First-principles data

An Al atom (in C6H19AlHfN3O2; bonded to 2 O, and to 2 O of the surface) of the adsorbed product of the step Al-O-H* + Hf(NMe2)4 → Al-O-Hf(NMe2)3* + HNMe2 (earlier: AlMe3 monomer binds at O-H and loses Me as CH4, then H2O replaces the grafted group's Me with OH, releasing CH4 (twice)) on α-cristobalite SiO2(101) slab with single (Q3) silanols at a coverage of 4.9 nm⁻² (adsorbed at an areal density of 0.61/nm²) was studied in r2SCAN ΔSCF on r2SCAN+rVV10 geometries (remark: not checked against measurements; the product may have lower forms), where its Al 2p3/2 binding energy shift relative to Al bonded to 3 C in gas-phase trimethylaluminum equals 0.67 eV, its initial-state part of the Al 2p3/2 shift (relative to Al bonded to 3 C in gaseous AlMe3) equals 1.24 eV and its final-state (screening) part of the Al 2p3/2 shift (relative to Al bonded to 3 C in gaseous AlMe3) equals -0.57 eV.

Within r2SCAN-D4/SMD//B3LYP-D4, the aqueous cleavage of the Si-Si bond of Si(OH)-Si at a corner of a ten-atom cage cut from silicon and capped with H, as on a (111) face (a cluster model of silicon) by F⁻ (associative attack at 1 molar etchant, with 3 more water molecules included explicitly) (remark: this method missed its lab check) is found to have a ΔG‡ at 25 °C (maximum rise in G from the reactants or any prior minimum) of 58.1 kJ/mol and a log₁₀(k_TST/s⁻¹) per bond (25 °C, [etchant] = 1 M) of 2.6.

an Mo self-adatom at a close-packed step on Mo(110), Ti impurities filling alternate edge positions was studied in transition-state theory on PBEsol (remark: the same calculation in r2SCAN+rVV10 missed its lab check on barriers; the adatom is metastable, as it's lower once it enters or rearranges the surface; the added element's arrangement is assumed), where its Γ_hop per path on the terrace at 25 °C equals 1.9 s⁻¹, its Γ_hop per path on the terrace at 100 °C equals 500 s⁻¹, its Γ_hop per path on the terrace at 250 °C equals 290000 s⁻¹ and its Γ_hop per path on the terrace at 400 °C equals 9.6e+06 s⁻¹.

Within HSE06 on r2SCAN geometries, an O atom (bonded to 1 In, 1 Ga and 2 Zn at 1.89 to 2.29 Å) in In-Ga-Zn oxide (amorphous, 1:1:2 metal atomic ratio) (defect-free quenched configuration #1) (remark: such values missed their lab check; a learned potential made the glass) is found to have a ¹⁷O NMR quadrupolar coupling parameter C_Q of 4.56 MHz.

the gas-phase dissociative electron attachment e⁻ + AlFI → AlI + F⁻ was studied in r2SCAN-D4//ωB97X-D3(BJ) (remark: not checked against measurements), where its thermochemical threshold Eth(0 K) equals 1.68 eV.

Within DFT (r2SCAN), an O atom (bonded to 4 Zn; 2.81 Å from the defect) at interstitial H (charge -1; as H on metal; nearest metals Zn at 1.6 Å, Zn at 1.8 Å, Zn at 2.3 Å, Zn at 3.1 Å and In at 3.3 Å) in amorphous indium-zinc oxide (1:2 In:Zn) (remark: such values missed their lab check; a learned potential made the glass; usually not the lowest form at this charge; includes a lasting rearrangement of the glass) is found to have a ¹⁷O NMR quadrupolar coupling parameter C_Q of 1.88 MHz and an asymmetry parameter η of the electric field gradient tensor of 0.56.

Within optB88-vdW//rev-vdW-DF2, CH2CH(ads) on CH-precovered Ir(111) with a CH areal density of 7.8 × 10^14 cm⁻² (surface cell area 1.03 nm²) (remark: the same calculation in rev-vdW-DF2 missed its lab check on clean surfaces) is found to have a ΔE_form (ref. CH4(g) and H2(g)) of 1.78 eV.

an isolated neutral H–Al atom pair (for the lowest-energy unrestricted determinant found) was studied in scalar-relativistic r2SCAN, where its ⟨S²⟩ at 1.2 Å equals 0.00 and its ⟨S²⟩ at 1.3 Å equals 0.00.

Within a mean-field microkinetic model on RPBE//rev-vdW-DF2 (worse than guessing on published processes), three-reactant thermal ALD of rhodium on the Rh(111) facet, with a RhH(CO)4 dose, then an O2 dose, then a H2 dose (doses: 10 Pa for 2 s then 100 Pa for 10 s then 100 Pa for 10 s, with 5 s purges) (remark: this model missed its lab check; the model has no sink for the precursor's carbon, so any that stays limits growth; unlimited, CVD-like growth from an endless supply of gas; the outcome rests on a by-product's vapour pressure, which is very unsure) is found to have a net number of Rh atoms deposited per unit area per cycle at 400 °C of 140000 atoms/nm².

the gas-phase reaction Si(CH3)3(OCH3) + Si(O)(OSiH3)3 → Si(CH2)(CH3)2(OCH3) + Si(OH)(OSiH3)3 (second reactant: a molecular model of a non-bridging oxygen, which is an Si-O radical; surface modeled: silica) was studied in r2SCAN-D4//ωB97X-D3(BJ) (remark: not checked against measurements), where its enthalpic barrier at 298 K from infinitely separated reactants along the doublet reaction path equals -43.1 kJ/mol.

Within ωB97X-D3(BJ), gaseous SnMe2 (name: dimethyltin) is found to have a net Hirshfeld charge on the Sn atom of 0.35 e and a Hirshfeld group charge of each methyl ligand of -0.18 e.

Within HSE06 on r2SCAN geometries, a Ga atom (bonded to 5 O; to 4 O without the defect; 3.33 Å from the defect) at an O vacancy holding two H (charge 0; as two H on metals; the missing O was bonded to 1 Ga and 3 Zn; nearest metals Ga at 1.8 Å, Zn at 2.0 Å, Zn at 2.2 Å, Zn at 2.2 Å and Ga at 3.0 Å) in In-Ga-Zn oxide (amorphous, 1:3:2 metal atomic ratio) (remark: such values missed their lab check; a learned potential made the glass) is found to have a C_Q(⁷¹Ga) of 6.0 MHz.

a shorted capacitor of polar (Pca21) ZrO2 (001) between Zr(0001) electrodes (8 cation planes thick, hcp Zr strained to fit the film, abrupt single-domain model, polarization counted from cubic fluorite, at the interface that the polarization points away from) was studied in r2SCAN+rVV10 (remark: not checked against measurements; the electrode is strained by up to 6.2%; an electrode reconstructed), where its areal density of contacts between oxygen in the film and zirconium in the electrode equals 25.0 per nm², its length of the shortest contact between oxygen in the film and zirconium in the electrode equals 2.15 Å, its average O(film)–Zr(electrode) contact distance equals 2.31 Å, its Zr–Zr contact density across the film/electrode interface equals 28.8 per nm², its length of the closest film–electrode Zr···Zr contact equals 3.07 Å and its mean interfacial contact distance d(Zr–Zr) between film and electrode equals 3.49 Å.

the gas-phase reaction SnEtCl3 → SnCl3 + Et was studied in ωB97M-V//PBE0-D3(BJ), where its enthalpy of bond dissociation at 298 K equals 271.4 kJ/mol, its Gibbs energy change on reaction at 298 K and 1 bar equals 217 kJ/mol, its Gibbs energy change on reaction at 500 K and 1 bar equals 178 kJ/mol and its Gibbs energy change on reaction at 700 K and 1 bar equals 140 kJ/mol.

the reaction Al(CH3)3(g) + SiHCl3(g) → Al(SiCl3)(CH3)2(g) + CH4(g) was studied in ωB97X-D3(BJ), where its 298 K reaction entropy at 1 bar equals -15.4 J/(mol K) and its ΔZPE_rxn equals 4.6 kJ/mol.

a free-standing (101) slab of tetragonal (P42/nmc) ZrO2 with 5 cation layers (2 adsorbed H2O per face per 45 Å² surface unit cell, indices based on a 3.6 × 3.6 × 5.2 Å unit cell) was studied in r2SCAN+rVV10 (remark: not checked against measurements; sensitive to the arrangement of H; the k-mesh can miss a band edge), where its Eea relative to the bulk conduction-band edge (mean of both sides) equals 2.38 eV.

Within optB88-vdW//rev-vdW-DF2, Hdmpd adsorbed on Ru(10-11) (Hdmpd: 2,4-dimethyl-1,3-pentadiene) (remark: the same calculation in rev-vdW-DF2 missed its lab check) is found to have an E_ads (negative if bound) of -2.66 eV and a ΔE_form (ref. CH4(g) and H2(g)) of 3.69 eV.

An O atom (bonded to 2 In and 1 Zn at 1.88 to 2.20 Å) in amorphous indium-zinc oxide (2:1 In:Zn) (defect-free quenched configuration #1) was studied in HSE06 on r2SCAN geometries (remark: such values missed their lab check; a learned potential made the glass), where its ¹⁷O NMR quadrupolar coupling parameter C_Q equals 5.27 MHz.

Within ωB97M-V//ωB97X-D3(BJ), the gas-phase dissociation MnMe(CO)4 → MnMe(CO)3 + CO (remark: not checked against measurements; a ground state's spin is unsure) is found to have a bond dissociation energy (BDE) at 0 K of 1.25 eV.

The reaction SiH2Cl2(g) → SiHCl2* + H* (dissociative adsorption) at facing atoms of two dimer rows (bare Si and bare Si) on adsorbate-free Si(001)-(2×1) (2.36 nm² surface cell) was studied in HSE06-D3(BJ)//r2SCAN+rVV10 (remark: not checked against measurements; a state with two lone dangling bonds may have a lower, spin-polarized form), where its reaction energy ΔE, separated reactants → product equals -2.25 eV.

Within LAK on r2SCAN geometries, an O atom (bonded to 1 In, 2 Ga and 1 Zn; 3.96 Å from the defect) at interstitial H (charge -1; as a hydroxyl; nearest metals Ga at 2.4 Å, Zn at 2.5 Å, Zn at 2.5 Å, In at 2.6 Å and Ga at 2.8 Å) in In-Ga-Zn oxide (amorphous, 1:2:1 metal atomic ratio) (remark: such values missed their lab check; a learned potential made the glass; metals trap two of the electrons, and in HSE06 such forms are almost never as stable as charge +1) is found to have a ¹⁷O NMR quadrupolar coupling parameter C_Q of -2.13 MHz.

Within r2SCAN-D4//ωB97X-D3(BJ), gaseous ReO(NH2) (name: amidooxorhenium) (remark: the singlet is spin-contaminated, so the true gap is probably about twice this) is found to have a relative electronic energy of the singlet (triplet = 0) of 0.17 eV.

Within DFT (r2SCAN), a substitutional Fe impurity at the Al site (Fe_Al) in wurtzite AlN (No. 186) (lowest-energy configuration for each charge state) (remark: not checked against measurements) is found to have an Ω_rel at q = 0 of 2.6 Å^3, a slope of the defect formation energy versus biaxial strain in the (001) plane (tensile positive) for charge state 0 of -52 meV/% and a ∂E_form/∂ε for [100] uniaxial loading with free lateral relaxation, tensile strain positive, charge 0 of -18 meV/%.

Random substitution of nickel by platinum in orthorhombic NiSi (No. 62) (c = 12.0/100 per lattice site, or 24% relative to Ni sites only) was studied in r2SCAN on PBEsol geometries, where its density of states at the Fermi level equals 0.26 states/(eV atom).

Within hybrid DFT (HSE06), V_O with added H near the a-SiO2/a-InGaZnO4 interface (model 2) (3.4 Å from interface 2 on the amorphous InGaZnO4 side) (remark: one site in one model; includes a wider rearrangement of the stack; a lower structure may be missing; the passivant doesn't stay bonded at the defect; its depth differs with its charge; not checked against measurements) is found to have a H dissociation energy to interstitial H 5.0 Å into a-InGaZnO4, EF at the VBM of a-InGaZnO4 of 0.36 eV.

wurtzite Al0.75Sc0.25N with 8.33% Ga on the cation sublattice (single-domain (0001) epitaxial film, -2% biaxial strain, alloy modeled by one Al32Sc12Ga4N48 SQS) was studied in DFT (r2SCAN) (remark: not checked against measurements), where its piezoelectric constant e33 equals 1.49 C/m², its piezoelectric constant e31 equals -0.73 C/m², its piezoelectric constant e15 equals -0.41 C/m² and its e31,eff of a substrate-clamped thin film equals -1.36 C/m².

An O atom (bonded to 2 In and 1 Ga at 1.86 to 2.14 Å) in In-Ga-Zn oxide (amorphous, 2:1:1 metal atomic ratio) (defect-free quenched configuration #4) was studied in DFT (r2SCAN) (remark: such values missed their lab check; a learned potential made the glass), where its ¹⁷O NMR quadrupolar coupling parameter C_Q equals 5.54 MHz and its asymmetry parameter η of the electric field gradient tensor equals 0.17.

NCCHO(ads) → CHCN(ads) + O(ads) on the Cu(111) surface was studied in harmonic transition-state theory on rev-vdW-DF2 (remark: this method missed its lab check on barriers), where its log10(kf/s⁻¹) at 200 °C equals -0.3, its log10(kf/s⁻¹) at 300 °C equals 1.9, its log10(kf/s⁻¹) at 400 °C equals 3.4, its log10(k_rev/s⁻¹) at 300 °C, per site at unit coverages equals 3.0 and its log10 of the reaction probability per gas-surface collision at 300 °C equals -9.1.

gaseous SiH(NHtBu)2 (name: bis(tert-butylamido)hydridosilicon) was studied in binary-encounter-Bethe (BEB) theory on Hartree-Fock orbitals with an ωB97M-V threshold (remark: not checked against measurements), where its maximum total ionisation cross section by electron impact equals 28.9 Å² and its electron kinetic energy at the ionisation cross-section peak (E_peak) equals 74 eV.

A free-standing wire, 2.1 nm across and running along [111], of cubic Al (No. 225) (151 atoms in one repeat length) was studied in DFT (r2SCAN), where its density of states at the Fermi level equals 0.449 states/(eV atom).

The 84 O atoms in amorphous In-Ga-Zn oxide (In:Ga:Zn = 1:1:4) (defect-free, quenched sample 2) was studied in LAK on r2SCAN geometries (remark: such values missed their lab check; a learned potential made the glass), where its mean absolute ¹⁷O quadrupolar coupling constant C_Q over all sites equals 2.82 MHz, its average absolute ¹⁷O NQCC (C_Q) across the 22 sites bonded to 3 metal cations equals 4.11 MHz and its average absolute ¹⁷O NQCC (C_Q) across the 62 sites bonded to 4 metal cations equals 2.37 MHz.

Within scalar-relativistic CCSD(T), an isolated neutral Tc–Bi atom pair (head-on impact, CM-frame energies, lowest electronic state obtained) (remark: not checked against measurements) is found to have a minimum approach distance at an energy of 300 eV of 1.006 Å, a minimum approach distance at an energy of 1000 eV of 0.752 Å and a minimum approach distance at an energy of 3000 eV of 0.551 Å.